Crystal, Symmetry, System, Theory, Result
hexagonal Sn2Al3PtCa3, P-62m, "(10-10) facet, 18.8-Å-thick slab", vdW-DF3-opt1, density of states within about 0.2 eV of the Fermi energy 0.489 states/eV per atom
orthorhombic BiSbTe, Pnma, "neutral vacancy on the Sb sublattice, relative to the pure elements, supercell of 24 atoms", PET-OMat-S (machine-learned potential), formation energy E_f 0.87 eV
tetragonal AlMoSb, I4mm, "(100) facet, 8.6-Å-thick slab", GGA-PBEsol, γ_surf 2.14 J m-2
tetragonal Al4AuPd3Ca2, P-4m2, -, HSE, density of states within about 0.4 eV of the Fermi energy 0.403 states/eV per atom